Relaxed structures from a DFT study of RhCl3 adsorbed on Al/Rh-terminated RhAl(110) precovered with 11.9 H per nm²

They can include metastable forms and reference structures, such as a clean host or a free molecule. Learned potentials proposed many of the starting structures, and made any amorphous part.

A slab (Al32Cl3H12Rh33), relaxed in rev-vdW-DF2 with the first 32 atoms held:
80
Lattice="10.3569 0 0 -3.4523 9.7646 0 0 0 22.5" pbc="T T F"
Rh 0.863 1.221 6
Al 3.452 1.221 6
Rh 6.042 1.221 6
Al 8.631 1.221 6
Al 0 3.662 6
Rh 2.589 3.662 6
Al 5.178 3.662 6
Rh 7.768 3.662 6
Rh -0.863 6.103 6
Al 1.726 6.103 6
Rh 4.315 6.103 6
Al 6.905 6.103 6
Al -1.726 8.544 6
Rh 0.863 8.544 6
Al 3.452 8.544 6
Rh 6.042 8.544 6
Al 0 0 8.114
Rh 2.589 0 8.114
Al 5.178 0 8.114
Rh 7.768 0 8.114
Rh -0.863 2.441 8.114
Al 1.726 2.441 8.114
Rh 4.315 2.441 8.114
Al 6.905 2.441 8.114
Al -1.726 4.882 8.114
Rh 0.863 4.882 8.114
Al 3.452 4.882 8.114
Rh 6.042 4.882 8.114
Rh -2.589 7.324 8.114
Al 0 7.324 8.114
Rh 2.589 7.324 8.114
Al 5.179 7.324 8.114
Rh 0.88 1.205 10.24
Al 3.448 1.21 10.199
Rh 6.046 1.216 10.214
Al 8.631 1.235 10.217
Rh 2.616 3.647 10.212
Al -0.011 3.672 10.197
Al 5.168 3.681 10.217
Rh 7.732 3.694 10.206
Rh -0.912 6.134 10.218
Al 1.731 6.077 10.218
Rh 4.315 6.097 10.229
Al 6.891 6.11 10.23
Rh 0.886 8.519 10.2
Al 3.452 8.531 10.224
Al -1.726 8.562 10.215
Rh 6.032 8.561 10.234
Rh 9.415 2.506 12.212
Rh 0.815 4.882 12.168
Rh 2.625 0.017 12.262
Rh 7.757 0.015 12.329
Rh 4.312 2.429 12.268
Al 1.702 2.493 12.347
Al 6.908 2.46 12.35
Rh 6.013 4.883 12.348
Al -0.005 7.321 12.336
Rh 2.58 7.276 12.32
Al 5.16 7.315 12.342
Rh -2.593 7.381 12.314
Al 1.74 9.759 12.34
Al -0.016 0.065 12.473
Al 8.607 4.903 12.573
Al 3.348 4.829 12.867
H 0.202 9.268 13.448
H 6.905 0.555 13.602
H 5.151 1.885 13.552
H 3.428 2.754 13.562
H 6.832 4.247 13.613
H 5.222 5.465 13.648
H 3.499 6.919 13.613
H -1.593 7.133 13.576
H 1.503 7.431 13.563
H 6.898 7.877 13.595
H 5.223 9.361 13.608
H 9.477 2.445 14.07
Rh 0.557 3.11 14.464
Cl 1.188 0.862 14.619
Cl -0.719 5.025 14.772
Cl 2.696 4.45 15.099

A slab (Al32Cl3H12Rh33), relaxed in rev-vdW-DF2 with the first 32 atoms held:
80
Lattice="10.3569 0 0 -3.4523 9.7646 0 0 0 22.5" pbc="T T F"
Rh 0.863 1.221 6
Al 3.452 1.221 6
Rh 6.042 1.221 6
Al 8.631 1.221 6
Al 0 3.662 6
Rh 2.589 3.662 6
Al 5.178 3.662 6
Rh 7.768 3.662 6
Rh -0.863 6.103 6
Al 1.726 6.103 6
Rh 4.315 6.103 6
Al 6.905 6.103 6
Al -1.726 8.544 6
Rh 0.863 8.544 6
Al 3.452 8.544 6
Rh 6.042 8.544 6
Al 0 0 8.114
Rh 2.589 0 8.114
Al 5.178 0 8.114
Rh 7.768 0 8.114
Rh -0.863 2.441 8.114
Al 1.726 2.441 8.114
Rh 4.315 2.441 8.114
Al 6.905 2.441 8.114
Al -1.726 4.882 8.114
Rh 0.863 4.882 8.114
Al 3.452 4.882 8.114
Rh 6.042 4.882 8.114
Rh -2.589 7.324 8.114
Al 0 7.324 8.114
Rh 2.589 7.324 8.114
Al 5.179 7.324 8.114
Rh 0.872 1.216 10.233
Al 3.452 1.221 10.199
Rh 6.044 1.207 10.228
Al 8.641 1.221 10.208
Rh 2.604 3.644 10.236
Al 0.006 3.681 10.224
Al 5.184 3.658 10.22
Rh 7.739 3.687 10.195
Rh -0.896 6.123 10.231
Al 1.71 6.089 10.23
Rh 4.31 6.091 10.241
Al 6.899 6.108 10.223
Rh 0.886 8.53 10.165
Al 3.452 8.532 10.225
Al -1.736 8.566 10.197
Rh 6.035 8.551 10.233
Rh 2.597 0.028 12.197
Rh 9.421 2.501 12.197
Rh 7.781 0.005 12.319
Rh 4.311 2.427 12.312
Al 6.913 2.447 12.345
Rh 0.85 4.918 12.279
Rh 2.575 7.327 12.327
Rh -2.589 7.372 12.298
Al -0.012 7.383 12.307
Al 3.491 4.84 12.385
Rh 6.057 4.89 12.354
Al 5.18 7.342 12.369
Al 1.703 9.736 12.392
Al 1.719 2.47 12.502
Al 0.019 0.092 12.647
Al -1.732 4.902 12.561
H 2.225 5.863 13.285
H -0.001 9.248 13.505
H 7.105 0.815 13.571
H 5.003 1.676 13.588
H 3.564 3.038 13.631
H 6.875 4.316 13.647
H 5.191 5.535 13.592
H -1.582 7.108 13.554
H 6.886 7.809 13.587
H 5.075 9.153 13.619
H 2.039 8.083 13.675
H 9.222 2.483 14.005
Rh 0.401 2.881 14.527
Cl -0.532 5.035 14.682
Cl 0.667 0.587 14.864
Cl 2.4 3.542 15.614

A slab (Al32Cl3H12Rh33), relaxed in rev-vdW-DF2 with the first 32 atoms held:
80
Lattice="10.3569 0 0 -3.4523 9.7646 0 0 0 22.5" pbc="T T F"
Rh 0.863 1.221 6
Al 3.452 1.221 6
Rh 6.042 1.221 6
Al 8.631 1.221 6
Al 0 3.662 6
Rh 2.589 3.662 6
Al 5.178 3.662 6
Rh 7.768 3.662 6
Rh -0.863 6.103 6
Al 1.726 6.103 6
Rh 4.315 6.103 6
Al 6.905 6.103 6
Al -1.726 8.544 6
Rh 0.863 8.544 6
Al 3.452 8.544 6
Rh 6.042 8.544 6
Al 0 0 8.114
Rh 2.589 0 8.114
Al 5.178 0 8.114
Rh 7.768 0 8.114
Rh -0.863 2.441 8.114
Al 1.726 2.441 8.114
Rh 4.315 2.441 8.114
Al 6.905 2.441 8.114
Al -1.726 4.882 8.114
Rh 0.863 4.882 8.114
Al 3.452 4.882 8.114
Rh 6.042 4.882 8.114
Rh -2.589 7.324 8.114
Al 0 7.324 8.114
Rh 2.589 7.324 8.114
Al 5.179 7.324 8.114
Rh 0.881 1.207 10.249
Al 3.465 1.223 10.189
Rh 6.066 1.202 10.196
Al 8.636 1.23 10.223
Rh 2.604 3.643 10.218
Al -0.019 3.672 10.202
Al 5.159 3.678 10.222
Rh 7.716 3.695 10.208
Rh -0.916 6.138 10.221
Al 1.726 6.067 10.225
Rh 4.31 6.097 10.229
Al 6.886 6.119 10.229
Rh 0.894 8.512 10.188
Al 3.46 8.526 10.224
Al -1.728 8.572 10.209
Rh 6.036 8.567 10.237
Rh 9.38 2.514 12.215
Rh 0.792 4.888 12.187
Rh 2.658 0.044 12.256
Rh 7.752 0.009 12.332
Rh 4.321 2.467 12.265
Rh 2.563 7.26 12.328
Al 5.149 7.331 12.338
Rh -2.597 7.41 12.308
Al -0.009 7.356 12.34
Al 1.748 9.749 12.298
Al 6.869 2.448 12.379
Al 1.651 2.508 12.369
Rh 6.004 4.91 12.351
Al 8.588 4.92 12.538
Al 0.001 0.105 12.639
Al 3.324 4.788 12.914
H 3.083 1.552 13.205
H -0.001 9.166 13.537
H 6.911 0.605 13.592
H 5.228 2.213 13.612
H 6.869 4.339 13.615
H 5.237 5.515 13.649
H 3.426 6.802 13.626
H -1.63 7.091 13.571
H 1.527 7.521 13.575
H 6.922 7.911 13.599
H 5.143 9.252 13.622
H 9.349 2.546 14.071
Rh 0.488 3.055 14.48
Cl -0.591 5.105 14.7
Cl 0.758 0.764 14.856
Cl 2.762 4.197 15.089

A slab (Al32Cl3H12Rh33), relaxed in rev-vdW-DF2 with the first 32 atoms held:
80
Lattice="10.3569 0 0 -3.4523 9.7646 0 0 0 22.5" pbc="T T F"
Rh 0.863 1.221 6
Al 3.452 1.221 6
Rh 6.042 1.221 6
Al 8.631 1.221 6
Al 0 3.662 6
Rh 2.589 3.662 6
Al 5.178 3.662 6
Rh 7.768 3.662 6
Rh -0.863 6.103 6
Al 1.726 6.103 6
Rh 4.315 6.103 6
Al 6.905 6.103 6
Al -1.726 8.544 6
Rh 0.863 8.544 6
Al 3.452 8.544 6
Rh 6.042 8.544 6
Al 0 0 8.114
Rh 2.589 0 8.114
Al 5.178 0 8.114
Rh 7.768 0 8.114
Rh -0.863 2.441 8.114
Al 1.726 2.441 8.114
Rh 4.315 2.441 8.114
Al 6.905 2.441 8.114
Al -1.726 4.882 8.114
Rh 0.863 4.882 8.114
Al 3.452 4.882 8.114
Rh 6.042 4.882 8.114
Rh -2.589 7.324 8.114
Al 0 7.324 8.114
Rh 2.589 7.324 8.114
Al 5.179 7.324 8.114
Rh 0.901 1.2 10.219
Al 3.444 1.231 10.233
Al 8.632 1.222 10.196
Rh 6.006 1.262 10.236
Al 0.013 3.643 10.21
Rh 2.6 3.65 10.241
Al 5.162 3.666 10.227
Rh 7.722 3.683 10.213
Rh -0.839 6.08 10.2
Al 1.723 6.103 10.215
Rh 4.288 6.132 10.2
Al 6.902 6.102 10.199
Al -1.737 8.526 10.206
Rh 0.869 8.547 10.225
Rh 6.063 8.529 10.235
Al 3.459 8.569 10.22
Rh 7.745 0.054 12.232
Rh 9.49 2.437 12.153
Rh 0.862 4.865 12.312
Al 3.422 4.906 12.287
Rh 6.023 4.912 12.296
Al -0.003 7.306 12.341
Rh 7.746 7.265 12.252
Rh 2.599 7.353 12.329
Rh -0.888 9.711 12.28
Al 5.223 0.001 12.357
Al 10.333 0.008 12.424
Rh 4.269 2.392 12.449
Al 8.634 4.855 12.372
Al 5.153 7.336 12.426
Al 6.987 2.466 12.551
Al 1.599 2.397 12.886
H 5.433 3.561 13.252
H -1.812 6.531 13.489
H 1.722 0.387 13.572
H 1.799 4.465 13.58
H -0.115 5.165 13.588
H 3.468 6.796 13.593
H 1.866 8.086 13.591
H -0.232 8.913 13.552
H 4.856 1.44 13.651
H 3.364 2.802 13.734
H 5.628 5.713 13.672
H 7.798 0.068 14.107
Rh 9.176 0.859 14.501
Cl 6.626 8.507 14.734
Cl 7.771 2.695 14.799
Cl 0.932 2.133 15.128

A slab (Al32H12Rh32), relaxed in rev-vdW-DF2 with the first 32 atoms held:
76
Lattice="10.3569 0 0 -3.4523 9.7646 0 0 0 22.5" pbc="T T F"
Rh 0.863 1.221 6
Al 3.452 1.221 6
Rh 6.042 1.221 6
Al 8.631 1.221 6
Al 0 3.662 6
Rh 2.589 3.662 6
Al 5.178 3.662 6
Rh 7.768 3.662 6
Rh -0.863 6.103 6
Al 1.726 6.103 6
Rh 4.315 6.103 6
Al 6.905 6.103 6
Al -1.726 8.544 6
Rh 0.863 8.544 6
Al 3.452 8.544 6
Rh 6.042 8.544 6
Al 0 0 8.114
Rh 2.589 0 8.114
Al 5.178 0 8.114
Rh 7.768 0 8.114
Rh -0.863 2.441 8.114
Al 1.726 2.441 8.114
Rh 4.315 2.441 8.114
Al 6.905 2.441 8.114
Al -1.726 4.882 8.114
Rh 0.863 4.882 8.114
Al 3.452 4.882 8.114
Rh 6.042 4.882 8.114
Rh -2.589 7.324 8.114
Al 0 7.324 8.114
Rh 2.589 7.324 8.114
Al 5.179 7.324 8.114
Rh 0.867 1.219 10.194
Al 3.449 1.209 10.215
Rh 6.043 1.218 10.239
Al 8.643 1.239 10.237
Rh 2.62 3.637 10.21
Al 0.006 3.675 10.215
Al 5.175 3.658 10.222
Rh 7.741 3.682 10.211
Rh -0.901 6.129 10.211
Al 1.713 6.086 10.231
Rh 4.305 6.104 10.248
Al 6.894 6.107 10.219
Al -1.728 8.55 10.212
Rh 0.894 8.521 10.201
Al 3.455 8.545 10.243
Rh 6.039 8.55 10.239
Rh 0.857 4.885 12.215
Rh 4.292 2.426 12.34
Al 6.937 2.446 12.346
Rh -0.781 2.496 12.266
Rh 6.041 4.869 12.331
Rh 7.765 7.318 12.34
Rh -0.899 9.762 12.251
Rh 7.788 0.027 12.351
Al 0.02 0.056 12.393
Al 1.714 2.439 12.404
Al -1.71 4.868 12.379
Al 3.418 4.876 12.37
Al -0.01 7.329 12.359
Rh 2.557 7.323 12.36
Al 5.177 7.34 12.364
Al 1.685 9.752 12.364
H 7.157 0.881 13.601
H 5.033 1.706 13.6
H 3.45 3.041 13.598
H -1.037 3.522 13.598
H 6.858 4.186 13.576
H 5.223 5.499 13.592
H 3.151 6.442 13.612
H -1.71 6.707 13.578
H 6.961 7.887 13.627
H 1.783 8.018 13.614
H 5.093 9.106 13.617
H -0.243 9.216 13.652
